Calculated properties

At the DFT-r2SCAN level, Th4B2C4O (C2/m) shows a formation energy from the elements of -1.04 eV atom⁻¹.
According to DFT-r2SCAN, Li3ScO3 (R-3) has a formation energy from the elements of -2.66 eV atom⁻¹.
According to DFT-r2SCAN, AgAlGeO4 (R3c) has a formation energy from the elements of -1.93 eV atom⁻¹.
According to DFT-r2SCAN, AuZnGa (F-43m) has a formation energy from the elements of -0.21 eV atom⁻¹.